First-principles data

gas-phase reaction Si(OCH3)3(CH2CH2CH3) + SiH(OSiH3)3 → SiH(OCH3)2(CH2CH2CH3) + Si(OCH3)(OSiH3)3, second reactant: a molecular model of a hydride; surface modeled: silica by PW6B95-D3(BJ)//ωB97X-D3(BJ) (remark: not checked against measurements) → reaction enthalpy at 298 K 4.5 kJ/mol
Zr in P63/mmc, slip by 1/3[1-100] on (0001), under 3% tensile strain along the plane's normal, counting the work against that constant stress by LDA on r2SCAN geometries (remark: not checked against measurements) → unstable stacking fault energy (relaxed only along the normal) 216 mJ/m², fault energy after the whole slip (relaxed only along the normal) 190 mJ/m²
amorphous InGaZnO4 (a-InGaZnO4), Zn atom (bonded to 4 O; to 5 O without the defect; 3.59 Å from the defect) at an O vacancy holding two H (charge +2; as one H on metal and a hydroxyl; the missing O was bonded to 3 In; nearest metals In at 2.0 Å, In at 2.1 Å, In at 2.3 Å, Zn at 3.1 Å and In at 3.2 Å) by HSE06 on r2SCAN geometries (remark: such values missed their lab check; a learned potential made the glass) → quadrupole coupling C_Q of ⁶⁷Zn -24.8 MHz
RuAl in Pm-3m, (2 -1 1) surface, unreconstructed, vicinal to Al-ended (100), second lowest-energy edge termination in PBEsol at midway chemical potentials, whose least coordinated atom is Al with 4 neighbours, with 1 more Al atom per period than the crystal and its terraces would have by LDA on rescaled PBEsol geometries (remark: not checked against measurements) → surface energy (chemical potentials midway between the pure elements' limits) 2.54 J/m²